α-cristobalite SiO2(101) surface with 4.9 single silanol groups per nm², Ta atom (in Cl3H3HfO4Ta; bonded to 4 O, and to O of the surface) of the adsorbed product of the step Ta-O-H* + HfCl4 → Ta-O-HfCl3* + HCl (earlier: TaCl5 binds at O-H and loses Cl as HCl, then H2O replaces the grafted group's Cl with OH, releasing HCl (four times)), coverage 0.61 × 10¹⁴ cm⁻² | r2SCAN ΔSCF on r2SCAN+rVV10 geometries (remark: not checked against measurements; the product may have lower forms; less sure for a transition metal in a compound) | core-level Ta 4f7/2 binding-energy shift (relative to Ta bonded to 5 Cl in gaseous TaCl5) -1.17 eV | initial-state part of the Ta 4f7/2 shift (relative to Ta bonded to 5 Cl in gaseous TaCl5) -1.03 eV | final-state (screening) part of the Ta 4f7/2 shift (relative to Ta bonded to 5 Cl in gaseous TaCl5) -0.14 eV
IGZO (P2/m), F_{i}-F_{O}, Ga and Zn ordered in rows, charge +2, spin 1, on the O site with 2 Ga and 2 Zn at a mean 1.99 Å, about C1 symmetry, nucleus: Ga with 5 O at 1.87 to 2.07 Å, 1.94 Å from the atom with the most spin | PBEsol on HSE06 geometries (remark: the defect's images may have set the spin's place) | quadrupole coupling eQVzz/h of ⁶⁹Ga 13.6 MHz | net spin on the atom (in its Voronoi cell) -0.004 electrons
bare Cu(111), MoCl5 adsorbed on a full inhibitor layer of acetic acid (bound by AcOH → C2H3O2* + ½ H2; 6.7 per nm²), 1.48 nm² cell | transition-state theory on optB88-vdW//r2SCAN+rVV10 (remark: not checked against measurements; the adsorbed precursor is ionized, so this holds only at about one per cell; with estimated vibrations) | Arrhenius activation energy of molecular desorption (400 °C) 1.03 eV | log10 of the rate constant of molecular desorption in s⁻¹ (250 °C) 6.9 | log10 of the rate constant of molecular desorption in s⁻¹ (400 °C) 9.1 | log10 of the rate constant of molecular desorption in s⁻¹ (550 °C) 10.5
amorphous 4:1:1 indium-gallium-zinc oxide, O atom (neighbours In at 2.06 Å (which has 5 O), In at 2.12 Å (5 O), In at 2.14 Å (5 O); 2.24 Å from the defect) at an O vacancy (charge +2; the missing O was bonded to 4 In; nearest metals In at 2.3 Å, In at 2.3 Å, In at 2.5 Å, In at 2.6 Å and Ga at 3.7 Å), broadening width 1 eV, energies corrected to reproduce the experimental peak in ZnO | LAK with a full core hole on r2SCAN geometries (remark: such values missed their lab check; a learned potential made the glass) | onset of the O K-edge absorption (where the cross-section reaches 0.25 Mb) 531.00 eV | centroid of the O K-edge absorption (over 528 to 548 eV) 538.35 eV | peak energy of the O K-edge absorption (1st of 3 peaks) 532.4 eV | peak energy of the O K-edge absorption (2nd of 3 peaks) 536.0 eV | peak energy of the O K-edge absorption (3rd of 3 peaks) 541.4 eV